r²SCAN run on one additional Rh atom in an amorphous borosilicate network with four B atoms per 15 Si atoms, in charge state -1, EF = (E_VBM + E_CBM)/2, averaged over the most favourable site per cell (remark: not checked against measurements; the glass is a bond-switching model) finished: E_sol (ref. bulk Rh) = 4.94 eV, formation energy with μ_Rh set to the energy of an isolated Rh atom = -0.47 eV
rev-vdW-DF2 on r2SCAN+rVV10 geometries run on vitreous TiO2, one triplet O2 molecule, deepest energy well in a single cell, centered 2.29 Å from the closest atom of the undisturbed matrix, with a closest O–O contact of 2.48 Å (remark: not checked against measurements; a learned potential made the glass; bonds of the glass change; the search can miss sites where the gas takes an electron or reacts) finished: gas insertion energy E_ins (w.r.t. the free gas, negative for binding) = 0.98 eV
RPBE on rescaled r2SCAN geometries run on hexagonal Ti5Si3 (pentatitanium trisilicide) in P6_3/mcm, No. 193, fluorine trapped by the titanium vacancy, lowest of the inequivalent Ti sites, F coordinated by 5 Ti, vacancy formation included, F from HF releasing H2, removed Ti referenced to the pure element (remark: not checked against measurements; a site further from the vacancy may bind it more) finished: E_sol (no ZPE) = 1.97 eV, zero-point-corrected dissolution energy (zero-point term from r²SCAN) = 1.91 eV
PBEsol on rescaled r2SCAN geometries run on cubic PtAl2 (platinum dialuminide) in Fm-3m, No. 225, interstitial O atom, minimum-energy position, for H2O decomposing to dissolved O and free H2 (remark: not checked against measurements; the lowest interstitial has a host atom off its site, which may take a high barrier to reach; in the undisturbed crystal it would dissolve less, bind to vacancies more strongly and perhaps move faster) finished: E_sol (no ZPE) = 0.36 eV, zero-point-corrected dissolution energy (zero-point term from r²SCAN) = 0.13 eV
r²SCAN run on hexagonal TaSi2 (tantalum disilicide) in P6_222, No. 180, interstitial Cr atom (remark: not checked against measurements) finished: dissolution energy of Cr, referenced to bulk Cr = 3.23 eV
r2SCAN on r2SCAN+rVV10 geometries run on amorphous HfAl2O5, one Ar atom, at one cell's lowest site, centred 0.74 Å from the nearest atom of the undisturbed glass, closest contact Ar to O 2.59 Å (remark: not checked against measurements; a learned potential made the glass; bonds of the glass change; counted from a lower form of the glass) finished: gas insertion energy E_ins (w.r.t. the free gas, negative for binding) = 2.24 eV
r²SCAN run on MoP in P-6m2, Mn on P's site (remark: not checked against measurements) finished: Mn impurity formation energy, referenced to bulk Mn and bulk P = 3.05 eV
RPBE on r2SCAN geometries run on TaB2 in P6/mmm, Li on Ta's site (remark: not checked against measurements) finished: Li impurity formation energy, referenced to bulk Li and bulk Ta = -0.63 eV
PBE0-D3(BJ) on r2SCAN+rVV10 geometries run on amorphous Y2O3, one H2 molecule, at one cell's lowest site, centred 2.28 Å from the nearest atom of the undisturbed glass, closest contact H to O 2.05 Å (remark: not checked against measurements; a learned potential made the glass; for the intact gas, which may also react with the glass) finished: gas insertion energy E_ins (w.r.t. the free gas, negative for binding) = -0.02 eV
RPBE on r2SCAN geometries run on hexagonal TiB2 (titanium diboride) in P6/mmm, No. 191, Pt incorporated on the B sublattice (remark: not checked against measurements; may not be converged with the cell's size) finished: Pt impurity formation energy, referenced to bulk Pt and bulk B = 5.33 eV
PBEsol on rescaled RPBE geometries run on cubic Fe (elemental iron) in Im-3m, No. 229, B–vacancy complex, FM state, 14-fold Fe coordination of B, including vacancy formation, μ(B) from α-rhombohedral B (remark: not checked against measurements) finished: E_sol (no ZPE) = 0.62 eV
RPBE on r2SCAN geometries run on tetragonal CuAl2 (copper dialuminide) in I4/mcm, No. 140, K incorporated on the Cu sublattice, chemical-potential range limited by precipitation of the pure elements or by vacancies forming spontaneously, without other compounds as competing phases (remark: not checked against measurements) finished: heat of solution of bulk potassium at the Cu-rich limit = 5.09 eV, heat of solution of bulk potassium at the Al-rich limit = 4.63 eV
PBEsol on r2SCAN geometries run on cubic RuTi in Pm-3m, No. 221, In incorporated on the Ti sublattice (remark: not checked against measurements) finished: In impurity formation energy, referenced to bulk In and bulk Ti = 1.28 eV
PBEsol on r2SCAN geometries run on cubic W (wolfram) in Pm-3n, No. 223, substitutional Ti atom, lowest-energy inequivalent site (remark: not checked against measurements) finished: dissolution energy of Ti, referenced to bulk Ti = -0.44 eV
r²SCAN run on cubic HfC (hafnium(IV) carbide) in Fm-3m, No. 225, Nb incorporated on the Hf sublattice, chemical-potential range limited by precipitation of the pure elements or by vacancies forming spontaneously, without other compounds as competing phases (remark: not checked against measurements) finished: heat of solution of bulk niobium at the Hf-rich limit = -0.21 eV, heat of solution of bulk niobium at the C-rich limit = -1.65 eV
optB86b-vdW on r2SCAN geometries run on hexagonal NbSi2 (niobium disilicide) in P6_222, No. 180, Sc incorporated on the Nb sublattice (remark: not checked against measurements) finished: Sc impurity formation energy, referenced to bulk Sc and bulk Nb = 0.32 eV